## As₂Cu₄Mg (space group P4₂/mnm)
DFT-r2SCAN results
Cu quadrupolar coupling constant C_Q (absolute value): 7.76 MHz
maximum copper nuclear quadrupole resonance (NQR) frequency: 3.99 MHz
As-site V_zz: -6.30 ×10²¹ V/m²
(V_xx − V_yy)/V_zz at the As site: 0.55
As quadrupolar coupling constant C_Q (absolute value): 47.4 MHz
maximum arsenic nuclear quadrupole resonance (NQR) frequency: 24.8 MHz

## AsGeSc₂ (space group R3̄m)
DFT-r2SCAN results
Ge quadrupolar coupling constant C_Q (absolute value): 62.9 MHz
maximum germanium nuclear quadrupole resonance (NQR) frequency: 10.5 MHz
As-site V_zz: -0.13 ×10²¹ V/m²
(V_xx − V_yy)/V_zz at the As site: 0.00
As quadrupolar coupling constant C_Q (absolute value): 0.974 MHz
maximum arsenic nuclear quadrupole resonance (NQR) frequency: 0.487 MHz

## V2RuIr5 (space group Pbam)
DFT-r2SCAN results
Ru quadrupolar coupling constant C_Q (absolute value): 24.0 MHz
maximum ruthenium nuclear quadrupole resonance (NQR) frequency: 7.11 MHz

## H₅NO₇Se₂V (space group P2₁/m)
r2SCAN+U results
V quadrupolar coupling constant C_Q (absolute value): 9.36 MHz
maximum vanadium nuclear quadrupole resonance (NQR) frequency: 2.00 MHz
Se-site V_zz: -35.7 ×10²¹ V/m²
(V_xx − V_yy)/V_zz at the Se site: 0.06

## Mg14NiCrO16 (space group P4/mmm)
r2SCAN+U results
Cr quadrupolar coupling constant C_Q (absolute value): 29.9 MHz
maximum chromium nuclear quadrupole resonance (NQR) frequency: 14.9 MHz

## takedaite (B₂Ca₃O₆)
DFT-r2SCAN results
B quadrupolar coupling constant C_Q (absolute value): 2.67 MHz
maximum boron nuclear quadrupole resonance (NQR) frequency: 1.34 MHz
O-site V_zz: -4.93 ×10²¹ V/m²
(V_xx − V_yy)/V_zz at the O site: 0.95
O quadrupolar coupling constant C_Q (absolute value): 3.05 MHz
maximum oxygen nuclear quadrupole resonance (NQR) frequency: 0.814 MHz

## MnMoP₂Sr (space group I4̄m2)
DFT-r2SCAN results
Mo quadrupolar coupling constant C_Q (absolute value): 1.37 MHz
maximum molybdenum nuclear quadrupole resonance (NQR) frequency: 0.410 MHz
Mn-site V_zz: 5.74 ×10²¹ V/m²
(V_xx − V_yy)/V_zz at the Mn site: 0.00
Mn quadrupolar coupling constant C_Q (absolute value): 45.8 MHz
maximum manganese nuclear quadrupole resonance (NQR) frequency: 13.7 MHz

## Ca₃N₈Nb₃Ti (space group R3̄m)
DFT-r2SCAN results
Ti quadrupolar coupling constant C_Q (absolute value): 1.66 MHz
maximum titanium nuclear quadrupole resonance (NQR) frequency: 0.356 MHz
Nb-site V_zz: 3.73 ×10²¹ V/m²
(V_xx − V_yy)/V_zz at the Nb site: 0.60
Nb quadrupolar coupling constant C_Q (absolute value): 28.8 MHz
maximum niobium nuclear quadrupole resonance (NQR) frequency: 4.66 MHz

## CrCoSi (space group Pnma)
DFT-r2SCAN results
Co quadrupolar coupling constant C_Q (absolute value): 17.8 MHz
maximum cobalt nuclear quadrupole resonance (NQR) frequency: 3.78 MHz
Si-site V_zz: 2.18 ×10²¹ V/m²
(V_xx − V_yy)/V_zz at the Si site: 0.13

## Br₅CaGeRb (space group C2/c)
r2SCAN+rVV10 results
Ca quadrupolar coupling constant C_Q (absolute value): 2.05 MHz
maximum calcium nuclear quadrupole resonance (NQR) frequency: 0.435 MHz
Ge-site V_zz: -2.71 ×10²¹ V/m²
(V_xx − V_yy)/V_zz at the Ge site: 0.33
Ge quadrupolar coupling constant C_Q (absolute value): 12.9 MHz
maximum germanium nuclear quadrupole resonance (NQR) frequency: 2.12 MHz

## LaO₄V (space group I4₁/a)
DFT-r2SCAN results
V quadrupolar coupling constant C_Q (absolute value): 4.45 MHz
maximum vanadium nuclear quadrupole resonance (NQR) frequency: 0.954 MHz
O-site V_zz: 2.67 ×10²¹ V/m²
(V_xx − V_yy)/V_zz at the O site: 0.48
O quadrupolar coupling constant C_Q (absolute value): 1.65 MHz
maximum oxygen nuclear quadrupole resonance (NQR) frequency: 0.476 MHz

## CoGaNi₂ (space group C2/m)
DFT-r2SCAN results
Ga quadrupolar coupling constant C_Q (absolute value): 5.48 MHz
maximum gallium nuclear quadrupole resonance (NQR) frequency: 2.74 MHz

## Co₂NiZn (space group P4mm)
DFT-r2SCAN results
Zn quadrupolar coupling constant C_Q (absolute value): 5.39 MHz
maximum zinc nuclear quadrupole resonance (NQR) frequency: 1.62 MHz

## AsNSr₃ (space group Imma)
r2SCAN+rVV10 results
N quadrupolar coupling constant C_Q (absolute value): 0.164 MHz
maximum nitrogen nuclear quadrupole resonance (NQR) frequency: 0.149 MHz

## TaNb2W (space group P2/m)
DFT-r2SCAN results
Nb quadrupolar coupling constant C_Q (absolute value): 27.1 MHz
maximum niobium nuclear quadrupole resonance (NQR) frequency: 4.22 MHz
W-site V_zz: -5.17 ×10²¹ V/m²
(V_xx − V_yy)/V_zz at the W site: 0.71

## CrGaMgO₄ (space group P4₁22)
r2SCAN+U results
Ga quadrupolar coupling constant C_Q (absolute value): 8.42 MHz
maximum gallium nuclear quadrupole resonance (NQR) frequency: 4.21 MHz
Cr-site V_zz: -0.95 ×10²¹ V/m²
(V_xx − V_yy)/V_zz at the Cr site: 0.32
Cr quadrupolar coupling constant C_Q (absolute value): 3.46 MHz
maximum chromium nuclear quadrupole resonance (NQR) frequency: 1.76 MHz